crystal & space group & system & theory & remark & result \\
\hline
MgCdTeSe & Cc, monoclinic & - & r2SCAN & - & volume 30.8 Å³/atom \\
MgFe6P4 & P-6m2 & As substituting for P (6-fold site), 1 in 12 & HSE06 & - & density of states within about 0.4 eV of the Fermi energy 0.286 states/eV per atom \\
MnCN2 & R-3m & P substituting for N, 1 in 16 & r2SCAN & - & net spin magnetization integrated over the cell 0.000 Bohr magnetons; largest on-site spin moment 4.380 Bohr magnetons \\
Sr2PdAl(11-20) surface & R3m, rhombohedral & 4.4 Å thin film & HSE03 & doubtful: it includes the strain energy of another functional's geometry & surface formation energy 0.57 J/m² \\
La2Pd4P3 & I-4m2 & - & PBEsol & - & lowest zone-center optical phonon frequency (negative if imaginary) 66.58 cm⁻¹ \\
TiNiAg & I4mm & - & r2SCAN & - & calculated Eg 0.00 eV \\
ThBrCl & P21/m & sheet, 1 layer & rev-vdW-DF2 & - & WF 4.83 eV \\
RhAu3Cu4 & C2/m & - & PET-MAD-S 1.6 (machine-learned potential) & - & heat of formation -0.01 eV per atom \\
marcasite-type RuP2 & Pnnm & - & MACE-MPA-0 (machine-learned potential) & - & heat of formation -0.63 eV per atom \\
AuAgS4 & P2/c, monoclinic & S-site Se (site 1 of 2), sublattice concentration 1/16 & optB88-vdW & doubtful: it includes the strain energy of another functional's geometry & ΔE_sub 0.20 eV \\
Ti3B4 & Immm, orthorhombic & B-site Br (3-fold site), 12.5% Br doping & PBEsol & - & density of states within about 0.4 eV of the Fermi energy 0.305 states/eV per atom \\
KGeO6I & P312, trigonal & - & PBEsol+D3(BJ) & - & calculated largest gap near EF 2.940 eV; calculated occupied-unoccupied gap 2.940 eV \\
ScHf4Zn5 & P4/mmm, tetragonal & Sc-site Ti, sublattice concentration 1/4 & PBEsol & - & density of states within about 0.4 eV of the Fermi energy 0.585 states/eV per atom; degree of spin polarisation around EF -0.13 %; net spin magnetization integrated over the cell 0.125 Bohr magnetons; largest on-site spin moment 0.085 Bohr magnetons \\
Pt3Ni & R-3m & (11-20) surface, 8.2 Å film & PBEsol & - & density of states within about 0.2 eV of the Fermi energy 1.885 states/eV per atom; degree of spin polarisation around EF -27.93 %; largest on-site spin moment 0.895 Bohr magnetons \\
Cd7ZnSe5Te3 & P3m1 & neutral Cd vacancy (site 5 of 7), 48-atom cell & CAM-B3LYP & doubtful & calculated largest gap near EF 1.240 eV; net spin magnetization integrated over the cell 0.000 Bohr magnetons \\
T2-Ta5B2Si & I4/mcm & neutral B interstitial, 32-atom cell, from the pure elements & PBEsol & - & formation energy 1.96 eV \\
B4PAs2Sb & R3m, rhombohedral & B-site C (next to 4 As), sublattice concentration 1/16 & BEEF-vdW & - & ΔE_sub 2.74 eV \\
PH4Br & P4/nmm, tetragonal & two-dimensional (2D) nanosheet, number of layers: 1 & rVV10 & - & cleavage energy Ecl 0.56 J/m² \\
Co3Pt4Ni & I4/mmm & - & EAM (force field) & without LO-TO splitting & ω_max(Γ) 245 cm⁻¹ \\
MgZrSe2 & P63/mmc, hexagonal & - & LDA & - & calculated Eg 0.25 eV \\
rock-salt CdO & - & - & PBEsol+D3(BJ) & doubtful: the average over energy may be far from the value at the Fermi level itself, and can even change the other way & density of states within about 0.4 eV of the Fermi energy 0.283 states/eV per atom \\
MgYRh & P31m, trigonal & Y-site Hf, sublattice concentration 1/9 & r²SCAN-L & - & density of states within about 0.4 eV of the Fermi energy 0.589 states/eV per atom \\
EuCd2Sb2 & P-3m1 & (0001) surface, 14.9 Å film & LDA & doubtful & density of states within about 0.2 eV of the Fermi energy 0.521 states/eV per atom \\
YRuIrSi2 & I-4m2, tetragonal & - & r2SCAN & - & heat of formation -1.12 eV per atom \\